DFT results

## tetragonal Ba2ZrTiO6 (space group P4mm), at 6 GPa
PET-OMAD-S+D3(BJ) (machine-learned potential) results
V/N: 12.9 Å³ per atom

## cubic PbTiO3 (space group Pm-3m)
PBEsol results
density: 8.332 g/cm³
average nearest-neighbor distance: 2.124 Å
cell length a: 3.923 Å
mean distance between the lead site and the 12 closest atoms: 2.774 Å
expt.: a = 3.964 Å (cubic perovskite, cubic phase); PbTiO3 (P4mm): density 7.9 g/cm³ (single crystal)

## rhombohedral SiNbO4 (space group R-3m)
PBE results
electronic DOS in a window of about ±0.2 eV centered on the Fermi energy: 0.329 states/eV per atom

## KCdWNbO6 (space group F-43m)
r2SCAN results
electronic DOS in a window of about ±0.2 eV centered on the Fermi energy: 0.285 states/eV per atom